1. a single Re adatom on bare α-Al2O3(0001), unreacted with the surface: r2SCAN+rVV10 (remark: this method missed its lab check) binding energy against the free atom (positive if bound) 1.70 eV
2. electron-impact dissociative attachment of RuOCl gas forming RuO and Cl⁻: r2SCAN-D4//ωB97X-D3(BJ) (remark: not checked against measurements; a ground state's spin is unsure) thermochemical threshold energy at 0 K 0.15 eV
3. bare TiN(100) surface, reaction WF6 → WF5* + F* at a full inhibitor layer of butanethiol (bound by BuSH → C4H9S* + ½ H2; 5.6 per nm²), surface cell area 1.78 nm², p = 10 Pa: transition-state theory on optB88-vdW//r2SCAN+rVV10 (remark: not checked against measurements; an unconfirmed saddle; its electronic state is in doubt; other bonds change too; the inhibitors move aside, over an unknown barrier; the reference layer relaxed to a lower form; with estimated vibrations) Arrhenius activation energy of the reaction from the adsorbed state (400 °C) 1.95 eV, log10 of the rate constant of the reaction from the adsorbed state in s⁻¹ (400 °C) -3.7, log10 of the forward rate per site in s⁻¹, ignoring the reverse reaction (400 °C) -12.1
4. alpha-quartz SiO2 (P3221, #154), Ga incorporated on the Si sublattice adjacent to Ge incorporated on the Si sublattice, charge -1, atom: O with 1 Ge at 1.70 Å and 1 Ga at 1.83 Å, 1.7 Å from the defect: PBEsol ΔSCF on r2SCAN geometries (remark: such values missed their lab check) core-level O 1s binding-energy shift (relative to the perfect crystal) -2.20 eV
5. N on O's site in amorphous In-Ga-Zn oxide (In:Ga:Zn = 3:1:2), at an O site originally bonded to In at 2.07 Å, In at 2.13 Å, In at 2.15 Å: HISS (remark: a learned potential made the glass; not checked against measurements, and a related check on crystals missed; one site in one model) reaction energy of filling the O vacancy (negative if favourable) (from ½N2, charge 0 when empty and -1 when filled, Fermi level at the conduction band minimum) 1.02 eV, reaction energy of filling the O vacancy (negative if favourable) (from ½N2, charge +2 when empty and -1 when filled, Fermi level at the conduction band minimum) 1.64 eV
6. tetragonal (P42/nmc) ZrO2 with Te on 3.12% of the cation sites, stress-free, one quasi-random Zr31TeO64 cell: HSE06 on r2SCAN+rVV10 geometries (remark: not checked against measurements) highest filled level relative to the polar Pca21 phase's (aligned at the anions) 0.01 eV, lowest empty level relative to the polar Pca21 phase's (aligned at the anions) 0.03 eV
7. appearance of Cl⁺ from gaseous SnCl3(OSiH3) under electron impact (co-products: SnCl2(OSiH3) + 2 e⁻): r2SCAN-D4//ωB97X-D3(BJ) (remark: not checked against measurements) thermochemical threshold energy at 0 K 16.53 eV
8. gas-phase abstraction Co(tmeda)Cl2 + SiH3 → Co(tmeda)Cl + SiH3Cl, tmeda: tetramethylethylenediamine: transition-state theory with Eckart tunneling on PW6B95-D3(BJ)//ωB97X-D3(BJ) (remark: not checked against measurements; in ωB97M-V at 300 °C it's limited by collisions, so only an upper bound; overstated, as the saddle lies below the reactants) log10 of the rate constant in cm³ molecule⁻¹ s⁻¹ (100 °C, high-pressure limit) -9.4, log10 of the rate constant in cm³ molecule⁻¹ s⁻¹ (200 °C, high-pressure limit) -9.3, log10 of the rate constant in cm³ molecule⁻¹ s⁻¹ (300 °C, high-pressure limit) -9.4, log10 of the rate constant in cm³ molecule⁻¹ s⁻¹ (400 °C, high-pressure limit) -9.6
9. cubic Rh (Fm-3m, #225), interstitial I atom, another low site, I takes a site of Rh and pushes that atom out, I next to 9 Rh, host Rh displaced off the lattice sites, 0.56 Å from the nearest ideal Rh site: DFT-r2SCAN shortest I-Rh distance 2.38 Å
10. Σ57 (227)[1-10] symmetric tilt grain boundary in fcc Cu: DFT-r2SCAN (remark: this method missed its lab check; a lower structure may exist) grain boundary energy 0.643 J/m², excess volume per area 0.19 Å
11. a-In–Ga–Zn–O with cation ratio In:Ga:Zn = 4:2:3, O atom (bonded to 1 In, 1 Ga and 2 Zn at 1.88 to 2.41 Å), quenched sample no. 2, free of defects: DFT-r2SCAN (remark: such values missed their lab check; a learned potential made the glass) quadrupole coupling C_Q of ¹⁷O 2.53 MHz, field-gradient asymmetry η 0.41
12. gaseous TiClI⁺, cation of: chloroiodotitanium: ωB97M-V//ωB97X-D3(BJ) ground-state spin multiplicity 2
13. gas-phase reaction RuI3 + NH3 → RuI2(NH2) + HI: ωB97M-V//PBE0-D3(BJ) (remark: not checked against measurements) reaction enthalpy at 298 K 67.6 kJ/mol, Gibbs energy of reaction at 298 K and 1 bar 71 kJ/mol, Gibbs energy of reaction at 500 K and 1 bar 72 kJ/mol, Gibbs energy of reaction at 700 K and 1 bar 71 kJ/mol
14. gas-phase reaction Si(CH3)3(N(CH3)2) + Si(OCH3)(OSiH3)3 → Si(CH3)3(OSi(OSiH3)3) + N(CH3)3, second reactant: a molecular model of a methoxy group; surface modeled: silica: r2SCAN-D4//ωB97X-D3(BJ) (remark: not checked against measurements) reaction enthalpy at 298 K -117.5 kJ/mol
15. reaction Rh(C2H4)2Cp(g) + SiHCl3(g) + 3/2 H2(g) → RhSi(s) + CpH(g) + 2 C2H4(g) + 3 HCl(g): RPBE//rev-vdW-DF2 (remark: this method missed its lab check, putting depositions too far uphill) electronic reaction energy 0.55 eV, reaction free energy with each gas at 1 bar (200 °C) -1.33 eV, reaction free energy with each gas at 1 bar (300 °C) -1.72 eV, reaction free energy with each gas at 1 bar (400 °C) -2.09 eV
16. 3-atom Al nanocluster on Ru(0001) with O occupying 25% of the hcp hollows in a (2×2) superstructure, lowest-energy structure found, unreacted with the surface: DFT-PBEsol (remark: the same calculation in r2SCAN+rVV10 missed its lab check; rests on an intact structure that is metastable against reacting with the surface) binding energy per atom against isolated adatoms (positive if bound) 0.13 eV, energy to detach one atom as an isolated adatom 0.31 eV, energy per atom relative to the bulk metal -0.42 eV, binding energy per atom against free atoms (positive if bound) 4.23 eV
17. C2H2* → CHC* + H* on Al/Ir-terminated IrAl(110): rev-vdW-DF2 (remark: this method missed its lab check) activation barrier from the adsorbed reactant 1.67 eV, energy of the transition state relative to the gas-phase reactant -1.08 eV
18. O(2×1)/Mo(110) with threefold-hollow adsorption at θ_O = 0.5, O atom (in CO; bonded to C) of reacted Mo(CO)6 (split into C5MoO5 (on Mo and O) and CO (on Mo)), coverage 0.89 × 10¹⁴ cm⁻²: r2SCAN ΔSCF on r2SCAN+rVV10 geometries (remark: its lab check passed, but had no case like this; other products may be lower) core-level O 1s binding energy (from the Fermi level, calibrated to one measured line) 531.38 eV
19. the gas-phase protolysis Pt(MeCp)(CH3)3 + N2H4 → Pt(NH2NH)(CH3)3 + MeCpH, MeCpH: 1-methylcyclopentadiene: transition-state theory with Eckart tunneling on PW6B95-D3(BJ)//ωB97X-D3(BJ) (remark: the same calculation in ωB97M-V missed its lab check on rates) log10 of the rate constant in cm³ molecule⁻¹ s⁻¹ (100 °C, high-pressure limit) -31.5, log10 of the rate constant in cm³ molecule⁻¹ s⁻¹ (200 °C, high-pressure limit) -28.0, log10 of the rate constant in cm³ molecule⁻¹ s⁻¹ (300 °C, high-pressure limit) -25.7, log10 of the rate constant in cm³ molecule⁻¹ s⁻¹ (400 °C, high-pressure limit) -24.1
20. amorphous MoN with one Mo atom replaced by Ru, averaged over sites: DFT-r2SCAN (remark: not checked against measurements; a learned potential made the glass; only 2 sites gave a value; sites were chosen for an easy hop of the host's atom) binding energy to a neighbouring Mo vacancy (positive if they attract) 0.06 eV, activation energy of the vacancy hop relative to Mo's own (barrier difference less binding) -0.36 eV
21. m-ZrO2, interstitial H atom adjacent to an interstitial H atom, charge -1, spin 1/2, about C1 symmetry, nucleus: Zr with 7 O at 2.06 to 2.28 Å, 3.32 Å from the atom with the most spin: r2SCAN on HSE06 geometries (remark: this charge is never the stable one) net spin on the atom (in its Voronoi cell) 0.039 electrons
22. the gas-phase reaction SbH2I → SbH2 + I: a collision-limit estimate on ωB97M-V//PBE0-D3(BJ) (remark: not checked against measurements) log10 of an upper bound on the high-pressure rate constant in s⁻¹ (200 °C) -5.7, log10 of an upper bound on the high-pressure rate constant in s⁻¹ (300 °C) -2.0, log10 of an upper bound on the high-pressure rate constant in s⁻¹ (400 °C) 0.6
23. HfO2, primary knock-on oxygen atom, monoclinic baddeleyite structure, axes a < b < c, β = 99°, bonded to 4 Hf, 192-atom cell at 0 K, kicked along [1 0.07 0.37], 61° from pointing at a bonded neighbour, on a line that passes 0.9 Å from the O atom 2.8 Å ahead: r2SCAN molecular dynamics greatest kinetic energy of any other atom (after a recoil of 11.9 eV) 1.6 eV, greatest kinetic energy of any other atom (after a recoil of 14.3 eV) 1.9 eV, greatest kinetic energy of any other atom (after a recoil of 17.2 eV) 2.3 eV, greatest kinetic energy of any other atom (after a recoil of 20.6 eV) 1.7 eV, greatest kinetic energy of any other atom (after a recoil of 24.8 eV) 2.1 eV, greatest kinetic energy of any other atom (after a recoil of 27.1 eV) 2.7 eV
24. Re adatom on a free-standing 1H-WSe2 monolayer with a V_Se2 column vacancy (top and bottom Se of the same column missing): rev-vdW-DF2 on r2SCAN+rVV10 geometries (remark: the same calculation in r2SCAN+rVV10 missed its lab check) energy relative to an adatom on the pristine sheet (at its deepest site) -3.73 eV, energy relative to an adatom on the pristine sheet (at the transition state for passing through) -2.46 eV